scalar-relativistic PBE0 predicts that an isolated pair of neutral Ca and Sb atoms (lowest electronic state found, head-on collision, by centre-of-mass energy) (remark: not checked against measurements) has a distance of closest approach (at 1000 eV) of 0.605 Å and a distance of closest approach (at 3000 eV) of 0.4125 Å.
scalar-relativistic r2SCAN predicts that the Ge–La pair (neutral atoms, isolated) (lowest-energy state found, zero impact parameter, as a function of c.m. collision energy) (remark: not checked against measurements; r2SCAN's free La atom has a configuration that isn't the lowest in CCSD(T)) has a distance of closest approach (at 1 eV) of 1.960 Å, a distance of closest approach (at 3 eV) of 1.877 Å, a distance of closest approach (at 10 eV) of 1.698 Å, a distance of closest approach (at 30 eV) of 1.466 Å, a distance of closest approach (at 100 eV) of 1.172 Å and a distance of closest approach (at 300 eV) of 0.908 Å.
scalar-relativistic CCSD(T) predicts that the Ba–Os pair (neutral atoms, isolated) (lowest-energy state found, zero impact parameter, as a function of c.m. collision energy) (remark: not checked against measurements) has a distance of closest approach (at 1000 eV) of 0.768 Å and a distance of closest approach (at 3000 eV) of 0.566 Å.
scalar-relativistic r2SCAN predicts that the Kr–Cd pair (neutral atoms, isolated) (lowest-energy state found, zero impact parameter, as a function of c.m. collision energy) (remark: not checked against measurements) has a distance of closest approach (at 1 eV) of 2.536 Å, a distance of closest approach (at 3 eV) of 2.170 Å, a distance of closest approach (at 10 eV) of 1.795 Å, a distance of closest approach (at 30 eV) of 1.482 Å, a distance of closest approach (at 100 eV) of 1.166 Å and a distance of closest approach (at 300 eV) of 0.918 Å.
scalar-relativistic ωB97M-V gives the Li–Cs pair (neutral atoms, isolated) (lowest-energy state found, zero impact parameter, as a function of c.m. collision energy) (remark: not checked against measurements) a distance of closest approach (at 1000 eV) of 0.3445 Å and a distance of closest approach (at 3000 eV) of 0.2094 Å.
scalar-relativistic ωB97M-V predicts that the Kr–Tc pair (neutral atoms, isolated) (lowest-energy state found, zero impact parameter, as a function of c.m. collision energy) (remark: not checked against measurements) has a distance of closest approach (at 1000 eV) of 0.643 Å and a distance of closest approach (at 3000 eV) of 0.4622 Å.
scalar-relativistic Hartree-Fock predicts that an isolated pair of neutral Lu and Tl atoms (lowest electronic state found, head-on collision, by centre-of-mass energy) (remark: not checked against measurements; lacks spin-orbit coupling, which matters here) has a distance of closest approach (at 1 eV) of 2.366 Å, a distance of closest approach (at 3 eV) of 2.185 Å, a distance of closest approach (at 10 eV) of 1.897 Å, a distance of closest approach (at 30 eV) of 1.596 Å and a distance of closest approach (at 100 eV) of 1.275 Å.
scalar-relativistic ωB97M-V gives the Hf–Pb pair (neutral atoms, isolated) (lowest-energy state found, zero impact parameter, as a function of c.m. collision energy) (remark: not checked against measurements) a distance of closest approach (at 300 eV) of 1.026 Å, a distance of closest approach (at 1000 eV) of 0.780 Å and a distance of closest approach (at 3000 eV) of 0.589 Å.
scalar-relativistic LDA gives the Na–Lu pair (neutral atoms, isolated) (lowest-energy state found, zero impact parameter, as a function of c.m. collision energy) (remark: not checked against measurements) a distance of closest approach (at 1000 eV) of 0.519 Å and a distance of closest approach (at 3000 eV) of 0.3569 Å.
scalar-relativistic ωB97M-V predicts that an isolated pair of neutral Zn and Ag atoms (lowest electronic state found, head-on collision, by centre-of-mass energy) (remark: not checked against measurements) has a distance of closest approach (at 1 eV) of 2.014 Å, a distance of closest approach (at 3 eV) of 1.844 Å, a distance of closest approach (at 10 eV) of 1.606 Å, a distance of closest approach (at 30 eV) of 1.368 Å, a distance of closest approach (at 100 eV) of 1.103 Å and a distance of closest approach (at 300 eV) of 0.856 Å.
scalar-relativistic ωB97M-V predicts that the Cl–Ni pair (neutral atoms, isolated) (lowest-energy state found, zero impact parameter, as a function of c.m. collision energy) (remark: not checked against measurements) has a distance of closest approach (at 1 eV) of 1.537 Å, a distance of closest approach (at 3 eV) of 1.474 Å, a distance of closest approach (at 10 eV) of 1.332 Å, a distance of closest approach (at 30 eV) of 1.135 Å, a distance of closest approach (at 100 eV) of 0.885 Å and a distance of closest approach (at 300 eV) of 0.687 Å.
scalar-relativistic r2SCAN predicts that the Rb–La pair (neutral atoms, isolated) (lowest-energy state found, zero impact parameter, as a function of c.m. collision energy) (remark: not checked against measurements; r2SCAN's free La atom has a configuration that isn't the lowest in CCSD(T)) has a distance of closest approach (at 1 eV) of 2.556 Å, a distance of closest approach (at 3 eV) of 2.290 Å, a distance of closest approach (at 10 eV) of 1.951 Å, a distance of closest approach (at 30 eV) of 1.617 Å and a distance of closest approach (at 100 eV) of 1.267 Å.